When the breaking of the silicon-silicon bond in SiH2(OH)-SiH3 (a molecular model of silicon) by the OH⁻ ion in water (plus 3 explicit H2O, etchant conc. 1 M, proceeding associatively) is calculated with LC-ωPBE-D3(BJ)/SMD//B3LYP-D4 (remark: this method missed its lab check), the relative free energy of the product complex (PC) at 25 °C, with the sum of the isolated reactants set to zero is -98.5 kJ mol⁻¹. When aqueous-phase scission of the silicon–tin bond in SiH3-SnH3 (a molecular model for SiGeSn) by the F⁻ ion (plus 3 explicit H2O, etchant conc. 1 M, proceeding associatively) is calculated with PBE0-D3(BJ)/SMD//B3LYP-D4 (remark: this method missed its lab check), the relative free energy of the product complex (PC) at 25 °C, with the sum of the isolated reactants set to zero is 3.7 kJ mol⁻¹. When H3PO4-mediated In–Sb bond scission in the InSb model cluster In(OH)2(H2O)-SbH2 in water (pathway with the entering group first bound to the metal, at 1 M etchant with 3 more explicit waters) is calculated with ωB97M-V/SMD//B3LYP-D4 (remark: this method missed its lab check; includes the metal's uptake of water; the metal may hold too few waters), the relative free energy of the product complex (PC) at 25 °C, with the sum of the isolated reactants set to zero is 11.8 kJ mol⁻¹. When the aqueous cleavage of the Si-Si bond of SiH(OH)-SiH2 in the ring SiH(OH)(SiH2)4 (a cluster model of amorphous silicon) by F⁻ (plus 3 explicit H2O, etchant conc. 1 M, proceeding associatively) is calculated with ωB97M-V/SMD//B3LYP-D4 (remark: this method missed its lab check), the relative free energy of the product complex (PC) at 25 °C, with the sum of the isolated reactants set to zero is -66.7 kJ mol⁻¹. When aqueous-phase scission of the hafnium–oxygen bond in Hf(OH)3-OHf(OH)3 (a molecular model for HfO2) by the F⁻ ion (1 further explicit water, etchant at 1 mol/L, a path on which the metal first binds the new group) is calculated with ωB97M-V/SMD//B3LYP-D4 (remark: this method missed its lab check; includes the metal's uptake of water; the metal may hold too few waters; with so few waters the separated reactants lie too high, so the etchant seems too reactive; forms with a further bridge, which can be much lower, were left out), the relative free energy of the product complex (PC) at 25 °C, with the sum of the isolated reactants set to zero is -49.7 kJ mol⁻¹. When HF-mediated Si–O bond scission in the SiO2 model cluster Si(OH)3-OSi(OH)3 in water (plus 3 explicit H2O, etchant conc. 1 M, proceeding associatively) is calculated with ωB97M-V/SMD//B3LYP-D4 (remark: this method missed its lab check), the relative free energy of the product complex (PC) at 25 °C, with the sum of the isolated reactants set to zero is -1.4 kJ mol⁻¹. We ran DLPNO-CCSD(T)/CBS//B3LYP-D4 plus ωB97M-V/SMD solvation on the aqueous cleavage of the Si-Sn bond of SiH3-SnH3 (a cluster model of SiGeSn) by OH⁻ (3 further explicit waters, etchant at 1 mol/L, associative path) (remark: this method missed its lab check; a structure keeps a stray imaginary mode) and found that its relative free energy of the product complex (PC) at 25 °C, with the sum of the isolated reactants set to zero is -59.1 kJ mol⁻¹. When the breaking of the silicon-silicon bond in SiF3-Si(SiH3)3 (a molecular model of silicon) by the OH⁻ ion in water (plus 3 explicit H2O, etchant conc. 1 M, proceeding associatively) is calculated with ωB97M-V/C-PCM//B3LYP-D4 (remark: this method missed its lab check), the relative free energy of the product complex (PC) at 25 °C, with the sum of the isolated reactants set to zero is -168.3 kJ mol⁻¹. We ran LC-ωPBE-D3(BJ)/SMD//B3LYP-D4 on the aqueous GeH(OH)2-SiH3 + OH⁻ reaction (Ge–Si cleavage, SiGe cluster model) (plus 3 explicit H2O, etchant conc. 1 M, proceeding associatively) (remark: this method missed its lab check) and found that its relative free energy of the product complex (PC) at 25 °C, with the sum of the isolated reactants set to zero is -15.3 kJ mol⁻¹. We ran LC-ωPBE-D3(BJ)/SMD//B3LYP-D4 on H3PO4-assisted hydrolysis of the Si-O bond in SiF3-OB(OH)2 (a borosilicate glass cluster model) in aqueous solution (plus 3 explicit H2O, etchant conc. 1 M, proceeding associatively) (remark: this method missed its lab check) and found that its relative free energy of the product complex (PC) at 25 °C, with the sum of the isolated reactants set to zero is 4.4 kJ mol⁻¹. When the breaking of the silicon-silicon bond in SiF3-SiH3 (a molecular model of silicon) by the OH⁻ ion in water (plus 3 explicit H2O, etchant conc. 1 M, proceeding associatively) is calculated with PBE0-D3(BJ)/SMD//B3LYP-D4 (remark: this method missed its lab check), the relative free energy of the product complex (PC) at 25 °C, with the sum of the isolated reactants set to zero is -158.6 kJ mol⁻¹. We ran ωB97M-V/C-PCM//B3LYP-D4 on the aqueous cleavage of the Si-Si bond of SiH2(OH)-SiH2PH2 (a cluster model of phosphorus-doped silicon) by F⁻ (plus 3 explicit H2O, etchant conc. 1 M, proceeding associatively) (remark: this method missed its lab check) and found that its relative free energy of the product complex (PC) at 25 °C, with the sum of the isolated reactants set to zero is -68.3 kJ mol⁻¹. We ran r2SCAN-D4/SMD//B3LYP-D4 on the aqueous cleavage of the In-As bond of In(OH)2(H2O)-AsH2 (a cluster model of InAs) by HCl (3 further explicit waters, etchant at 1 mol/L, its parts already together, a path on which the metal first binds the new group) (remark: this method missed its lab check; includes the metal's uptake of water; the metal may hold too few waters) and found that its relative free energy of the product complex (PC) at 25 °C, with the sum of the isolated reactants set to zero is -12.6 kJ mol⁻¹. We ran ωB97M-V/SMD//B3LYP-D4 on the aqueous cleavage of the Si-O bond of Si(OH)2F-OSiH3 (a cluster model of SiO2) by HF with acetic acid (3 further explicit waters, etchant at 1 mol/L, its parts already together, associative path) (remark: this method missed its lab check) and found that its relative free energy of the product complex (PC) at 25 °C, with the sum of the isolated reactants set to zero is 17.1 kJ mol⁻¹. When the water-induced splitting of the Si–N linkage of Si(OH)3-NHSi(OH)3 (a molecular model of silicon nitride) in aqueous media (+3 explicit H2O, pure H2O, associative) is calculated with LC-ωPBE-D3(BJ)/SMD//B3LYP-D4 (remark: this method missed its lab check), the relative free energy of the product complex (PC) at 25 °C, with the sum of the isolated reactants set to zero is -23.6 kJ mol⁻¹. We ran ωB97M-V/C-PCM//B3LYP-D4 on the aqueous cleavage of the Zr-O bond of ZrF3-OZr(OH)3 (a cluster model of ZrO2) by HF with H3O⁺ (3 further explicit waters, etchant at 1 mol/L, its parts already together, a path on which the metal first binds the new group) (remark: this method missed its lab check; includes the metal's uptake of water; the metal may hold too few waters; forms with a further bridge, which can be much lower, were left out) and found that its relative free energy of the product complex (PC) at 25 °C, with the sum of the isolated reactants set to zero is -217.2 kJ mol⁻¹.